According to binary-encounter-Bethe (BEB) theory on G0W0 levels//ωB97X-D3(BJ), gaseous MoF4Cl2 (name: dichlorotetrafluoromolybdenum) (remark: not checked against measurements) has an electron-impact ionization rate coefficient (Maxwellian electrons, kT = 2 eV) of 1.2e-16 m³/s, an electron-impact ionization rate coefficient (Maxwellian electrons, kT = 3 eV) of 1.4e-15 m³/s, an electron-impact ionization rate coefficient (Maxwellian electrons, kT = 5 eV) of 1.2e-14 m³/s and an electron-impact ionization rate coefficient (Maxwellian electrons, kT = 10 eV) of 8.1e-14 m³/s.
At the LAK on r2SCAN geometries level, a Ga atom (bonded to 4 O; 3.31 Å from the defect) at an O vacancy (charge 0; the missing O was bonded to 2 Ga and 1 Zn; nearest metals Ga at 1.4 Å, Zn at 1.9 Å, Ga at 2.0 Å, Ga at 3.3 Å and Ga at 3.4 Å) in amorphous Ga-Zn oxide (Ga:Zn = 1:1) (remark: such values missed their lab check; a learned potential made the glass) shows a quadrupole coupling C_Q of ⁷¹Ga of 19.1 MHz.
According to r2SCAN, Sr,Nb-codoped polar orthorhombic ZrO2 (Pca2₁) with 6.25% Sr and 12.5% Nb on the cation sites (stress-free, Zr26Nb4Sr2O64 SQS supercell, one configuration) (remark: not checked against measurements) has a lattice constant a of 5.307 Å, a lattice constant b of 5.084 Å and a lattice constant c of 5.135 Å.
At the ωB97X-D3(BJ) level, the reactant complex of the gas-phase protolysis Ti(CH3O)3Cl + CH3OH → Ti(CH3O)4 + HCl (singlet) shows a H-Cl distance (bond that the reaction forms) of 2.59 Å and a H-Cl Mayer bond order (bond that the reaction forms) of 0.03.
At the r2SCAN ΔSCF on r2SCAN+rVV10 geometries level, a surface Zr atom (bonded to 7 O; 1.6 Å below the adsorbate-free surface's top heavy atom) beside intact adsorbed acetone on (-111)-oriented monoclinic ZrO2 after surface hydroxylation (4.5 × 10¹⁴ OH/cm² in bridging sites) (surface coverage 0.75 nm⁻²) (remark: its lab check passed, but had no case like this; a bond of the surface opens; less sure for a transition metal in a compound) shows a core-level Zr 3d5/2 binding-energy shift (relative to the substrate's own line) of -0.26 eV, an initial-state part of the Zr 3d5/2 shift (relative to the substrate's own line) of -0.37 eV and a final-state (screening) part of the Zr 3d5/2 shift (relative to the substrate's own line) of 0.11 eV.
According to ωB97X-D3(BJ), gaseous V(NCO)4⁻ (triplet, anion of: tetrakis(isocyanato)vanadium) has a zero-point energy of 1.427 eV.
At the r2SCAN level, interstitial Ar in wurtzite InN (P63mc) shows a distance from the Ar atom to its nearest neighbour, In (charge 0) of 2.52 Å.
At the RPBE//r2SCAN+rVV10 level, the ligand transfer Cl* + HBr → Br* + HCl, which hands Br to a top Hf atom (originally bonded to 4 O and 3 Cl) on m-HfO2(-111) chlorinated to 9.2 Cl per nm² (surface unit cell of 1.31 nm²) (remark: r2SCAN+rVV10 missed its lab check on barriers; a lower path may exist; includes the strain of a crowded layer) shows an activation barrier (from the adsorbed state) of 1.58 eV, a transition-state energy (relative to the separated reactants) of 1.62 eV and an overall barrier (largest rise from any state to a later one, desorption included) of 1.62 eV.
At the ωB97M-V/SMD//B3LYP-D4 level, hydrolysis of the Si–O bond in the SiO2 cluster model SiF3-OSi(OH)3 by H2O in aqueous solution (no further explicit waters, etchant at 1 mol/L, associative path) (remark: this method missed its lab check) shows an electronic energy of the product complex relative to the separated reactants of -10.5 kJ/mol.
At the optB88-vdW//rev-vdW-DF2 level, the bond-breaking step HCOOH* → CHOH* + oxygen adatom on rhodium (211) with a preadsorbed CH2CHCH2 density of 2.8 nm⁻² (1.07 nm² surface supercell) (remark: the same calculation in rev-vdW-DF2 missed its lab check on clean surfaces' barriers; the barrier may be too high, as the path starts above the reactants' lowest state; the layer rearranges into a higher form than its reference, and a lower one may exist) shows an activation barrier from the adsorbed reactant of 1.16 eV, an energy of the transition state relative to the gas-phase reactant of 0.51 eV and an energy of the transition state less that on the clean surface, both relative to the gas of 0.63 eV.
According to RPBE//rev-vdW-DF2, CH3C(CH)CH3/Mo5Si3(110) (Si-terminated) (remark: the same calculation in rev-vdW-DF2 missed its lab check) has a formation energy (against CH4(g) and H2(g)) of 3.96 eV.
At the r2SCAN+rVV10 level, HfO2 in the tetragonal P42/nmc structure with Y replacing 6.25% of the cations, charge-balanced by vacancies on 1.56% of the O sites (epitaxial constraint: polar phase (111), biaxial strain -2%, orientation of lowest energy for this phase, 1 SQS, Hf30Y2O63) (remark: the tetragonal cell is distorted, and is tetragonal only on average) shows a mean bond length of Y of 2.311 Å and a mean bond length of O of 2.136 Å.
At the r2SCAN+rVV10 level, one adsorbed Pd atom on an Ir(111) substrate shows a distance to the nearest Ir atom (at its lowest site) of 2.60 Å, a height above the clean surface's outermost atom (at its lowest site) of 2.07 Å, a Bader charge (at its lowest site) of 0.06 e, a magnitude of its Hirshfeld spin moment (at its lowest site) of 0.00 μB and an energy in the hcp hollow less that in the fcc hollow of 0.056 eV.
At the B3LYP-D4/C-PCM level, the first transition state of Cd-Se bond breaking in the aqueous etching of CdSe by HF (modeled with the Cd(OH)(H2O)2-SeH cluster) (3 further explicit waters, etchant at 1 mol/L, a path on which the metal first binds the new group; at this point: Cd-F forms) shows a Cd-Se distance (bond to the leaving group) of 2.591 Å, a magnitude of the imaginary frequency of 65 cm-1, a Cd-F distance (forming bond) of 2.743 Å and an angle between the forming bond and the bond to the leaving group of 98 degrees.
At the binary-encounter-Bethe (BEB) theory on G0W0 levels//ωB97X-D3(BJ) level, gaseous Zn(NEtMe)2 (name: bis(ethylmethylamido)zinc) (remark: this method missed its lab check) shows a peak total electron-impact ionization cross section of 25.8 Å².
At the HSE06 on r2SCAN geometries level, an O atom (bonded to 4 In; 3.24 Å from the defect) at an O vacancy holding one H (charge +1; as H on metal; the missing O was bonded to 4 In; nearest metals In at 2.2 Å, In at 2.4 Å, In at 2.6 Å, In at 2.7 Å and Ga at 2.9 Å) in non-crystalline In-Ga oxide of metal composition In:Ga = 3:1 (remark: such values missed their lab check; a learned potential made the glass) shows a quadrupole coupling C_Q of ¹⁷O of 1.31 MHz.